Within r²SCAN+rVV10, Y₅Sb₄Te (space group Immm) is found to have a stiffness coefficient c11 of 119 GPa, a stiffness coefficient c12 of 18.2 GPa, a stiffness coefficient c13 of 61.1 GPa, a stiffness coefficient c22 of 165 GPa, a stiffness coefficient c23 of 18.2 GPa and a stiffness coefficient c33 of 118 GPa.

Mo₈Mn (space group I4/mmm) was studied in DFT-r2SCAN, where its stiffness coefficient c11 equals 407 GPa, its stiffness coefficient c12 equals 147 GPa, its stiffness coefficient c13 equals 150 GPa, its stiffness coefficient c33 equals 442 GPa, its stiffness coefficient c44 equals 98.9 GPa and its stiffness coefficient c66 equals 91.4 GPa.

Within DFT-r2SCAN, BaRhPdAl₅ (space group Imm2) is found to have a stiffness coefficient c11 of 132 GPa, a stiffness coefficient c12 of 50.9 GPa, a stiffness coefficient c13 of 25.6 GPa, a stiffness coefficient c22 of 157 GPa, a stiffness coefficient c23 of 45.3 GPa and a stiffness coefficient c33 of 87.6 GPa.

Within DFT-r2SCAN, SrLaRu₂Si₂ (space group P4mm) is found to have a stiffness coefficient c11 of 179 GPa, a stiffness coefficient c12 of 64.9 GPa, a stiffness coefficient c13 of 26.0 GPa, a stiffness coefficient c33 of 27.3 GPa, a stiffness coefficient c44 of 26.9 GPa and a stiffness coefficient c66 of 88.1 GPa.